{"formula": "amorphous As2Se3", "case": "one Ar atom, at one cell's lowest site, centred 2.83 Å from the nearest atom of the undisturbed glass, closest contact Ar to Se 3.26 Å, at rest", "xc": "r2SCAN+rVV10", "remark": "a learned potential made the glass", "net atomic charge on Ar (Bader) [e]": -0.04, "displacement of the most displaced atom of the amorphous host [Å]": 0.45, "E_strain (glass) [eV]": 0.10}
{"formula": "a free-standing (010) film of 6 cation layers cut from polar orthorhombic (Pca21) ZrO2", "case": "polar axis c, with 1 × (O replaced by 2 Cl) on each face per 27 Å² cell", "xc": "r2SCAN+rVV10", "remark": "not checked against measurements; the bare film is only metastable", "E_sub per substitution of 2 Cl for one O on the pristine slab, using HCl and producing H2O (negative when energetically favoured) [eV]": -1.726, "IP − IP_bare (each from the bulk valence band edge and averaged over both faces) [eV]": 1.26}
{"formula": "ordered In0.125Al0.875N", "sg": "Cm", "case": "point defect Ir_{In}, an ordered alloy, with the pure elements as reservoirs", "xc": "rev-vdW-DF2 with HSE06 band edges", "remark": "not checked against measurements", "ΔHf (EF = E_VBM + Eg/2) [eV]": 3.72, "thermodynamically stable charge state at EF = E_VBM + Eg/2 [e]": 1}
{"formula": "zincblende GaP", "sg": "F-43m", "case": "point defect V_{Ga}, net spin 1 μB at charge -2 and 0 μB at charge -3", "xc": "r2SCAN + one-dimensional multiphonon theory with HSE06 coupling", "remark": "the carrier changes its orbital on the way; from an extrapolated curve; other routes probably dominate; such values missed their lab check badly, and real capture can be far faster", "electron-capture cross section of the -2 charge state at 300 K, direct multiphonon process [cm²]": 3e-24}
{"formula": "MoN", "sg": "Pnma", "case": "V_N–S complex, S next to 6 Mo and 6 N", "xc": "r2SCAN+rVV10 on rescaled r2SCAN geometries", "remark": "not checked against measurements; the small cell strains the interstitial, raising its energy", "vacancy trapping energy of interstitial sulfur neglecting zero-point energy (positive when trapping is favorable) [eV]": 4.45, "trapping energy of interstitial sulfur at the vacancy (positive if trapping is favourable, including r2SCAN zero-point energy) [eV]": 4.45}
{"formula": "amorphous indium gallium zinc oxide with an atomic ratio of In:Ga:Zn = 1:1:2", "case": "Ga atom (neighbours O at 1.91, 1.92, 1.95 and 1.96 Å; H at 1.66 Å; nearest metal Ga at 3.17 Å; 1.66 Å from the defect) at interstitial H (charge -1; as H on metal; nearest metals Ga at 1.7 Å, In at 1.9 Å, Zn at 2.8 Å, Zn at 2.9 Å and Zn at 3.2 Å)", "xc": "r2SCAN ΔSCF", "remark": "not checked against measurements; a learned potential made the glass; usually not the lowest form at this charge; without the cell's charged background, about 0.2 eV higher per unit of positive charge", "ΔEB(Ga 2p) with respect to the pristine-film Ga average [eV]": -0.04}
{"formula": "gallium zinc oxide (amorphous, 1 Ga per 5 Zn)", "case": "Zn atom (bonded to 4 O; 3.84 Å from the defect) at an O vacancy holding one H (charge -1; as H on metal; the missing O was bonded to 2 Ga and 1 Zn; nearest metals Ga at 1.6 Å, Zn at 2.0 Å, Ga at 2.9 Å, Zn at 3.0 Å and Zn at 3.3 Å)", "xc": "HSE06 on r2SCAN geometries", "remark": "such values missed their lab check; a learned potential made the glass; metals trap two of the electrons, and in HSE06 such forms are almost never as stable as charge +1", "⁶⁷Zn quadrupole coupling C_Q (eQV_zz/h) [MHz]": 27.1}
{"formula": "the reaction SiHCl3* → SiCl3* + H* on Si-terminated CoSi2(111) precovered with 3.4 (EtCp) per nm²", "case": "1.49 nm² cell", "xc": "optB88-vdW//rev-vdW-DF2", "remark": "the same calculation in rev-vdW-DF2 missed its lab check on clean surfaces' barriers; the layer has a lower arrangement that the search missed; the barrier may be too high, as the path starts above the reactants' lowest state; the layer rearranges into a higher form than its reference, and a lower one may exist; the barrier may be too low, as DFT didn't follow the whole path", "activation energy from the adsorbed reactant [eV]": 2.25, "TS energy vs. gas-phase reactant [eV]": 1.67}
{"formula": "additional tin atom in the amorphous Zr2Al2O7 matrix", "case": "charge 0, mean over cells' lowest sites", "xc": "DD-PBE0 on r2SCAN geometries", "remark": "not checked against measurements; a learned potential made the glass", "E_sol vs. isolated Sn atom [eV]": 0.14}
{"formula": "clean aluminum (111) surface", "case": "ordered monolayer of the thiol C6H5F9S (R-SH → RS* + ½ H2, R = 1H,1H,2H,2H-perfluorohexyl), 2.42 molecules per nm², 1 per cell", "xc": "BEEF-vdW on rev-vdW-DF2 geometries", "remark": "this kind of calculation missed its lab check; such changes were mostly too negative; a thicker slab binds a little more weakly", "WF shift vs. uncoated substrate [eV]": -0.50}
{"formula": "indium gallium oxide (amorphous, 2 In per 1 Ga)", "case": "O atom (of a hydroxyl; neighbours In at 2.17 Å (which has 6 O), In at 2.20 Å (6 O), In at 2.27 Å (6 O); H at 0.974 Å; 0.97 Å from the defect) at an O vacancy holding two H (charge +2; as one H on metal and a hydroxyl; the missing O was bonded to 1 In and 2 Ga; nearest metals Ga at 2.0 Å, Ga at 2.1 Å, In at 2.4 Å, In at 3.0 Å and Ga at 3.7 Å)", "xc": "DFT (r2SCAN)", "remark": "not checked against measurements; a learned potential made the glass; without the cell's charged background, about 0.2 eV higher per unit of positive charge; with the core hole its sign may differ", "initial-state ΔBE(O 1s) vs. the O mean in the defect-free film [eV]": 1.58, "ΔEB(O 1s, initial state) with respect to the same site in the defect-free cell [eV]": 2.16}
{"formula": "InAl3P4", "sg": "P-43m", "case": "Ru on In's site, an ordered alloy", "xc": "hybrid DFT (HSE06)", "highest stable charge q [e]": 1}
{"formula": "SiOCN glass (H atomic fraction 11%, model stoichiometry Si40O40N18C10H14)", "case": "reaction Si-C + H2S → Si-SH + H-C of one molecule with one Si-C bond, at one 2.03 Å bond picked for a low transition state, with the attacked Si bonded to 1 O, 1 N and 2 C, and the leaving C to 4 Si at angles of 99°, 115° and 116° to the bond", "xc": "transition-state theory on r2SCAN+rVV10", "remark": "not checked against measurements; the glass is a bond-switching model; the highest of 2 saddles; no tunnelling or back reaction", "log10 of the pre-exponential factor in s⁻¹ at 25 °C, including the zero-point contribution": 12.9, "log10(k/s⁻¹) at 400 °C, with the molecule already next to the bond": -2.4, "lg r at 400 °C (reaction frequency r per bond in s⁻¹, gas uptake equilibrated at 1 bar)": -5.3, "log10 of the pre-exponential factor in s⁻¹ at 400 °C, including the zero-point contribution": 12.2, "log10(k/s⁻¹) at 900 °C, with the molecule already next to the bond": 3.6, "lg r at 900 °C (reaction frequency r per bond in s⁻¹, gas uptake equilibrated at 1 bar)": -0.6}
{"formula": "adsorbate-free In2O3(111) in the bixbyite structure", "case": "F atom (in F5W; bonded to W, and to In of the surface; one of 2 alike) of reacted WF6 (split into F5W (on In and O) and F (on In)), coverage 0.56 per nm²", "xc": "PBEsol ΔSCF on r2SCAN+rVV10 geometries", "remark": "not checked against measurements; other products may be lower", "F 1s binding energy minus that of F bonded to W in gaseous WF6 [eV]": -2.22}
{"formula": "indium gallium oxide (amorphous, 1 In per 5 Ga)", "case": "Ga atom (bonded to 5 O at 1.83 to 2.28 Å), defect-free, quenched sample 4", "xc": "DFT (r2SCAN)", "remark": "such values missed their lab check; a learned potential made the glass", "⁷¹Ga NMR quadrupolar coupling parameter C_Q [MHz]": -16.2, "EFG asymmetry parameter η": 0.62}
{"formula": "indium-doped HfO2 in the polar Pca2_1 phase, In on 6.25% of cation sites with compensating V_O on 1.56% of O sites", "case": "(111) film at +2% biaxial strain, one quasi-random Hf30In2O63 cell, uniform polarization reversal with oxygen crossing the cation planes, through Pbcm", "xc": "r2SCAN+rVV10", "average anion displacement relative to the cations [Å]": 0.753, "effective charge of an anion over its travel [e]": -2.05}
{"formula": "(101) surface of α-cristobalite SiO2 with 4.9 Q³ silanols per nm²", "case": "reaction O-H* + Sn(iPr)(NMe2)3 → O-Sn(iPr)(NMe2)2* + HNMe2 (first ligand exchange), 1.63 nm² cell", "xc": "HSE06-D3(BJ)//r2SCAN+rVV10", "remark": "r2SCAN+rVV10 missed its lab check on barriers; no saddle was found; other bonds change too; the barrier from the intact adsorbed state is unknown", "maximum rise in energy from any state to a later one on the full reaction and desorption profile [eV]": 0.49}
{"formula": "cassiterite (SnO2)", "case": "interstitial Ru diffusion, path: the lowest for long-range travel, charge +2", "xc": "DFT (PBEsol)", "remark": "a change of spin could lower the barrier; not checked against measurements", "migration barrier Em [eV]": 1.84}
{"formula": "pristine surface of amorphous InGaZnO4", "case": "N atom (in C8H24N4Ta; bonded to 2 C and Ta, and to Ga of the surface) of the adsorbed product of the step Ta(NMe2)5 → Ta(NMe2)4* + NMe2*, coverage 0.86 per nm²", "xc": "PBEsol ΔSCF on r2SCAN+rVV10 geometries", "remark": "not checked against measurements; one small patch, and a learned potential made the glass; the product may have lower forms", "N 1s core-level shift vs. N bonded to 2 C and Ta in gas-phase Ta(NMe2)5, averaged over 5 such atoms [eV]": 1.34}
{"formula": "indium zinc oxide (amorphous, 1 In per 5 Zn)", "case": "Zn atom (neighbours O at 1.92, 1.95 and 1.98 Å; H at 1.76 Å; nearest metal Zn at 2.73 Å; 1.76 Å from the defect) at an O vacancy holding one H (charge +1; as H on metal; the missing O was bonded to 4 Zn; nearest metals Zn at 1.9 Å, Zn at 2.0 Å, Zn at 2.0 Å, Zn at 2.6 Å and In at 3.0 Å)", "xc": "DFT (r2SCAN)", "remark": "such values missed their lab check; a learned potential made the glass", "⁶⁷Zn quadrupole coupling C_Q (eQV_zz/h) [MHz]": 18.7, "EFG asymmetry parameter η": 0.22}
{"formula": "Si2N2O", "sg": "Cmc21", "case": "cleavage along the (100) plane, sinoite structure, axes c < b < a, a cut that shares one atomic plane's atoms between the two sides, with O outermost on both sides", "xc": "DFT (r2SCAN)", "remark": "this cut was chosen for its relaxed work, and a flat one may break fewer bonds; on a k-mesh that may miss the band edges", "calculated band-gap energy at an unrelaxed cleavage opening of 1.4 Å [eV]": 1.25, "calculated band-gap energy at an unrelaxed cleavage opening of 1.9 Å [eV]": 0.54, "calculated band-gap energy at an unrelaxed cleavage opening of 2.6 Å [eV]": 0.08, "calculated band-gap energy at an unrelaxed cleavage opening of 3.6 Å [eV]": 0.00}
{"formula": "pristine α-Al2O3(0001)", "case": "Si atom (in Cl2Si; bonded to 2 Cl, and to 3 O of the surface) of the adsorbed product of the step SiCl3* → SiCl2* + Cl* (earlier: Si2Cl6 dissociates at its bond to SiCl3; SiCl3 = trichlorosilyl), coverage 0.73 per nm²", "xc": "r2SCAN+rVV10", "remark": "the product may have lower forms", "shortest Si–Cl bond [Å]": 2.17, "maximum Si–Cl bond length [Å]": 2.35, "length of the shortest bond from silicon to surface oxygen [Å]": 1.64, "max. Si-O bond length (adsorbate-substrate) [Å]": 1.74, "height along the surface normal, measured from the adsorbate-free slab's topmost heavy atom [Å]": 0.8}
{"formula": "SiI2OC(CH3)(CHC(CH3)(O))* → acac* + SiI2* step on NiSi(010) (Ni/Si termination, axes b < a < c)", "case": "acac: acetylacetonate", "xc": "harmonic transition-state theory on RPBE//rev-vdW-DF2", "remark": "the saddle has no imaginary mode on a rigid slab; the barrier may be too low, as DFT didn't follow the whole path; may include a sideways shift of the top layer, which this method favours", "decadic logarithm of the forward rate coefficient in s⁻¹ at 200 °C": 0.8, "decadic logarithm of the forward rate coefficient in s⁻¹ at 300 °C": 2.9, "decadic logarithm of the forward rate coefficient in s⁻¹ at 400 °C": 4.4, "log10 of the reverse rate constant in s⁻¹ at 300 °C, per site at unit coverages": -1.3}
{"formula": "aqueous cleavage of the Sn-O bond of Sn(CH3)(OH)2-OSn(OH)2CH3 (a cluster model of a tin-oxo resist) by water (helped by NH3)", "case": "3 further explicit waters, etchant at 1 mol/L, hydrolysis", "xc": "LC-ωPBE-D3(BJ)/SMD//B3LYP-D4", "remark": "this method missed its lab check; the change with temperature is unreliable; the metal has fewer neighbors than in many solids, so may react far more easily than its film; the metal may hold too few waters; ωB97M-V's barriers on metals are below measured ones; forms with a further bridge, which can be much lower, were left out", "log10(k_Eyring/s⁻¹) per bond at 80 °C with 1 mol/L etchant": 7.4}
{"formula": "aqueous-phase F⁻ attack that cleaves the Si–N bond of the SiN_x model cluster Si(NH2)3-NH2", "case": "2 further explicit waters, etchant at 1 mol/L, associative path", "xc": "PBE0-D3(BJ)/SMD//B3LYP-D4", "remark": "this method missed its lab check; the change with temperature is unreliable; ωB97M-V's Si-N barriers are far below those from measured etch rates", "log10(k_Eyring/s⁻¹) per bond at 80 °C with 1 mol/L etchant": 1.0}
{"formula": "Al(N(CH3)2)(C2H5) adsorbed at the Al termination of D0₂₃ ZrAl3(110)", "xc": "optB88-vdW//rev-vdW-DF2", "remark": "the same calculation in rev-vdW-DF2 missed its lab check", "formation energy relative to Al(s), CH4(g), NH3(g) and H2(g) [eV]": 1.00}
{"formula": "RuAl", "sg": "Pm-3m", "case": "V_Ru–Br complex, Br next to 8 Al and 6 Ru, including the vacancy's formation, Br taken from HBr with release of H2, removed Ru referred to the pure element", "xc": "r2SCAN+rVV10 on rescaled r2SCAN geometries", "remark": "not checked against measurements", "energy of solution ΔE_sol (ZPE not included) [eV]": 3.90, "solution energy E_sol with r²SCAN ZPE [eV]": 3.88}
{"formula": "MgF2", "sg": "P42/mnm", "case": "rutile-type structure, in tension along [001], other stresses relaxed", "xc": "DFT (r2SCAN)", "d(Mg–F) of the most stretched bond at tensile strain ε = 12.5% [Å]": 2.103, "d(Mg–F) of the most stretched bond at tensile strain ε = 15% [Å]": 2.130, "d(Mg–F) of the most stretched bond at tensile strain ε = 17.5% [Å]": 2.158}
{"formula": "reaction Cu(hfac)(cod)* + O* → Cu(cod)* + CF3C(O)2CHC(CF3)O* on Cu(111)", "case": "cod: 1,5-cyclooctadiene, hfac: hexafluoroacetylacetonate", "xc": "harmonic transition-state theory on RPBE//rev-vdW-DF2", "remark": "the saddle is only one stage's, and another may be higher; a lower minimum lies just before the saddle; DFT didn't follow the whole path", "log10 of the forward rate coefficient in s⁻¹ per surface site at 200 °C, for unit coverages of the reactants": 5.6, "log10 of the forward rate coefficient in s⁻¹ per surface site at 300 °C, for unit coverages of the reactants": 6.8, "log10 of the forward rate coefficient in s⁻¹ per surface site at 400 °C, for unit coverages of the reactants": 7.6}
{"formula": "Ru(CH2CHCH2)2* → Ru(CH2CHCH2)* + CH2CHCH2* on Ru(0001)", "xc": "rev-vdW-DF2", "remark": "this method missed its lab check; close to its periodic image, so may depend on the cell's size", "activation energy from the adsorbed reactant [eV]": 0.44}
{"formula": "indium zinc oxide (amorphous, 5 In per 1 Zn)", "case": "Zn atom (bonded to 4 O; 2.52 Å from the defect) at interstitial H (charge -1; as a hydroxyl; nearest metals Zn at 2.5 Å, In at 2.6 Å, In at 2.9 Å, In at 2.9 Å and In at 3.0 Å)", "xc": "LAK on r2SCAN geometries", "remark": "such values missed their lab check; a learned potential made the glass; it may ionize in a larger cell; metals trap two of the electrons, and in HSE06 such forms are almost never as stable as charge +1", "⁶⁷Zn quadrupole coupling C_Q (eQV_zz/h) [MHz]": 42.5}
{"formula": "Si3H8* → SiH3SiH2SiH2* + H* over Si-terminated tetragonal WSi2(112) in the presence of 9.6 CO per nm²", "case": "1.24 nm² cell", "xc": "RPBE//rev-vdW-DF2", "remark": "the surface itself rearranges; the layer rearranges into a lower form than its reference; the layer has a lower arrangement that the search missed; counts from the reactant's rearranged layer; the top may be too high, as its layer is in a higher form than the reactant's; the search may have missed a lower arrangement of the layer; may include a further rebuilding of the surface; the layer is metastable; only an estimate, as no saddle converged; the reactant is unbound in this method, so this means little", "activation energy from the adsorbed reactant [eV]": 1.65}